DFT results

Compound	Space group	System	Method	Volume per atom [Å3/atom]
trigonal ordered Sr0.5Ca0.5AuSi	P-3m1, no. 164	-	PET-OMat-S (machine-learned potential)	24
SrTeSe2	P4mm	-	BEEF-vdW	31
tetragonal ordered Ge0.5SiSn0.5C	I-4m2, no. 119	-	PBEsol	15
rhombohedral La2Te2S	R-3m, no. 166	(0001) plane strained biaxially by -1.5%	r²SCAN+D3(BJ)	35
monoclinic Mg6Te5Se	C2/m, no. 12	uniaxial [010] strain of -3.6%	r2SCAN	25
Zr2Ir3CuSi4	P-4m2	+1% biaxial strain in the (001) plane	r2SCAN	16
monoclinic ordered SrSn0.5Ge0.5O3	C2/m, no. 12	-	optB88-vdW	13
InGaAlSb3	Cm	-	PBEsol	26